DFT results

formula  symmetry  theory  remark  result
ordered Ta0.8Nb0.2Rh  P4/mmm, tetragonal  r2SCAN  -  real part of the dielectric function at 633 nm 7.6; ε″(633 nm) 29
NdAl2Ge2  P-3m1, trigonal  r2SCAN  metallic, and in good metals electrons carry most of the heat  B/G 1.90; longitudinal sound velocity 4.97 km/s; transverse elastic wave velocity vt 2.77 km/s; mean acoustic wave velocity 3.08 km/s; Debye temperature θD 329 K; theoretical minimum κL 0.75 W/(m K)
Sr2SnO2S2  C2/m  r2SCAN  -  electron effective mass me* along the b direction 0.43 mₑ; effective electron mass at 5° to the ab-plane normal 0.76 mₑ; effective mass mn* for electrons 5° away from the a axis 1.8 mₑ
NaAgZrTe3  P21/m  r²SCAN+rVV10  -  V/N 28 Å³ per atom
Cu2ZnIrO6  P1, triclinic  r²SCAN+U  -  average Bader charge of Cu 1.25 e; average Bader charge of Zn 1.38 e; average Bader charge of Ir 2.22 e; average Bader charge of O -1.02 e
MgTi11O20  Pm  r²SCAN+U  -  formation enthalpy -3.2 eV atom⁻¹
Ba2Sb3  P21/c  r²SCAN+rVV10  -  conduction-band density-of-states effective mass 1.2 mₑ; effective density of states in the conduction band at room temperature 3.5e+19 cm^-3; energy difference between the first and second conduction bands 0.00 eV; effective hole mass 0.63 mₑ; hole DOS mass mdh 1.7 mₑ; effective DOS Nv (T = 300 K) 5.5e+19 cm^-3
Ba2V2Te2O11  P21/m, monoclinic  r2SCAN  -  elastic stiffness constant C46 0.2 GPa
Ba4PoO6  R-3c, rhombohedral  r2SCAN  -  average Bader charge of Ba 1.53 e; average Bader charge of Po 2.15 e; average Bader charge of O -1.38 e
RbCuGa2Br8  P-3, trigonal  r²SCAN+rVV10  -  V/N 29 Å³ per atom
K3CePu2S6  C2/m  r²SCAN+rVV10  -  per-atom electron population of the occupied K(3p) states 6.0; occupied K 3p band center relative to the valence band maximum -14.54 eV; per-atom electron population of the occupied Ce(5d) states 1.7; per-atom electron population of the occupied Ce(4f) states 1.2; occupied Ce 4f band center relative to the valence band maximum -0.28 eV; per-atom electron population of the occupied Pu(6d) states 2.0
C8H5BrO4  P-1, triclinic  r²SCAN+rVV10  -  B0 19 GPa
LaIrSiP  P4/nmm, tetragonal  r2SCAN  -  B0 114 GPa
TlSr(CO3)2  C2/c  r2SCAN  -  ρλ product along the least favorable axis 171 ×10⁻¹⁶ Ω m²
ScTaRu  I4/mmm  r2SCAN  -  ε2 at 0.5 eV excluding the intraband (Drude) term 28; ε2 at 0.75 eV excluding the intraband (Drude) term 23; ε2 at 1 eV excluding the intraband (Drude) term 30; ε2 at 1.25 eV excluding the intraband (Drude) term 26; ε2 at 1.5 eV excluding the intraband (Drude) term 28; ε2 at 2 eV excluding the intraband (Drude) term 24
Sc2Ir3Si  P63/mmc, hexagonal  r2SCAN  -  formation enthalpy -1.1 eV atom⁻¹
NaRhTeO6  P-31c, trigonal  HSE06  -  computed direct gap Eg^dir 1.22 eV
Ba4AlAs4  P42/nmc, tetragonal  r²SCAN+rVV10  -  unscreened Drude ħω_p 1.64 eV; lowest plasmon energy 10.32 eV; solar energy absorption of an opaque layer 74 %; visible light transmittance of a 10 nm film 61 %; spectral width of the hyperbolic regime 0.00 eV; average interband contribution to Im(ε) in the 800–2500 nm range 3.5
La6NiAl2  P-62m, hexagonal  r2SCAN  -  minimum lanthanum–nickel bond distance d_min 2.87 Å; minimum lanthanum–aluminum bond distance d_min 3.32 Å
MgPt3Sn5  C2/c, monoclinic  r2SCAN  -  V/N 22 Å³ per atom
ZrSeS  P3m1, trigonal  r²SCAN+rVV10  -  B0 36 GPa
ordered Mg4.5Zn0.5Ga  P4/mmm, tetragonal  r2SCAN  -  average Bader volume per Mg atom 10.1 Å3; average Bader volume per Zn atom 40.5 Å3; average Bader volume per Ga atom 50.4 Å3
BaCo6Ga12  R-3m, rhombohedral  r2SCAN  -  DOS at EF 0.47 per eV per atom
ZrAgZn  P-6m2, hexagonal  r2SCAN  -  reflectance at a wavelength of 450 nm 63 %; reflectance at a wavelength of 550 nm 65 %; reflectance at a wavelength of 633 nm 67 %; reflectance at a wavelength of 650 nm 67 %
Heusler Ru2TiGa  -  r2SCAN  -  intraband plasma frequency 4.65 eV; Fermi-surface rms average of vF 3.80 ×10⁵ m/s; bulk resistivity × electron mean free path 9.06 ×10⁻¹⁶ Ω m²
Y4GeSb2Se  P2/m  r²SCAN+rVV10  -  average interband contribution to Im(ε) in the 800–2500 nm range 14
Ca2AuZn7  P-4m2, tetragonal  r2SCAN  -  per-atom electron population of the occupied Au(5d) states 9.8; DOS-weighted average of E − EF over occupied Au 5d states -4.93 eV; per-atom electron population of the occupied Zn(3d) states 10; DOS-weighted average of E − EF over occupied Zn 3d states -7.49 eV
Sr4SbAt5  C2/m, monoclinic  r²SCAN+rVV10  -  formation enthalpy -1.6 eV atom⁻¹
BaSrNb2O6  P4/mmm, tetragonal  r2SCAN  -  ρλ product along the least favorable axis 15.6 ×10⁻¹⁶ Ω m²
SrPdNpSe3  P21/m, monoclinic  r²SCAN+rVV10  -  per-atom electron population of the occupied Pd(4d) states 9.2; DOS-weighted average of E − EF over occupied Pd 4d states -2.38 eV; per-atom electron population of the occupied Np(6d) states 2.2; per-atom electron population of the occupied Np(5f) states 4.1; DOS-weighted average of E − EF over occupied Np 5f states -0.89 eV; per-atom electron population of the occupied Se(4p) states 4.7
Y6ZnTe3Se2  C2/m, monoclinic  r²SCAN+rVV10  -  absorption cross section per unit volume of a small sphere in water from 400 to 700 nm 19 μm²/μm³; absorption cross section per unit volume of a small sphere in water from 700 to 1350 nm 12 μm²/μm³
PbHf(AsO4)2  C2/m, monoclinic  r2SCAN  -  effective mass of holes in a direction inclined at 5° to [10−1] 1.0 mₑ; effective mass of holes in a direction inclined at 2° to [101] 2.2 mₑ; mh* (∥ b) 4.3 mₑ